monoclinic Mg5Zn2O7 (space group C2/m) was studied in r2SCAN, where its energy of formation equals -2.56 eV per atom.

tetragonal PbSrSn2O6 (space group P4/mmm) was studied in PBEsol, where its lattice constant a equals 4.070 Å, its lattice constant c equals 8.139 Å, its density equals 7.738 g/cm³, its mean distance to the nearest neighbour equals 2.200 Å and its mean distance from Pb to its 12 nearest neighbours equals 2.895 Å.

a (11-20)-oriented trigonal AlGa2As3 surface (space group P3m1) (d_slab = 4.0 Å) was studied in r2SCAN, where its mean distance to the nearest neighbour equals 2.388 Å, its distance between the film's outermost nuclei equals 2.478 Å and its shortest distance between two atoms equals 2.386 Å.

Within PBEsol, a (110)-oriented anatase-type IrO2 surface (d_slab = 8.2 Å) is found to have a calculated band gap of 0.00 eV. Experiment gives bulk IrO2 (rutile, P42/mnm) a band gap of 0 eV (metallic, no gap).

Within PBEsol, monoclinic SnGeSi2O8 (space group C2) is found to have an energy of formation of -2.19 eV per atom.

Within PBEsol, substitutional phosphorus on the silicon site (site 2 of 3) in monoclinic Sn3Ge4Si3 (space group Cm) (1 out of 9) (remark: doubtful: the k-mesh, or the interpolation on it, may be too coarse) is found to have a substitution energy of -0.11 eV.

a (100)-oriented orthorhombic WMoN2 surface (space group Imm2) (d_slab = 5.7 Å) was studied in optB88-vdW (remark: doubtful), where its density of states within about 0.2 eV of the Fermi level equals 0.388 states/eV per atom.

A neutral gallium vacancy (site 3 of 4) in monoclinic InGa4P5 (space group Cm) (30-atom simulation cell) was studied in PBEsol, where its largest spin moment on one atom equals 0.120 μB.